First-principles data

compound; system; theory; remark; thermodynamic transition level ε(0/-1) relative to the valence band maximum of amorphous Al₂O₃ [eV]; thermodynamic transition level ε(0/-2) relative to the valence band maximum of amorphous Al₂O₃ [eV]; thermodynamic transition level ε(-1/-2) relative to the valence band maximum of amorphous Al₂O₃ [eV]
an O vacancy near the interface of amorphous Al2O3 on amorphous SiO2; 4.4 Å into the amorphous Al2O3 from interface 1, at a site bonded to 3 Al; r2SCAN meta-GGA; "one site in one model; one charge is only metastable; the glass itself may hold the carrier; the same calculation in HSE06 missed its lab check"; 4.54; 4.49; 4.44